First-principles data

When SnBr3 in R-3 is calculated with rev-vdW-DF2, the cell volume per atom is 39.3 A^3/atom.